Calculated properties

SnCdS₂ in P-3m1, No. 164 by r²SCAN → cell volume per atom 22.8 Å³ per atom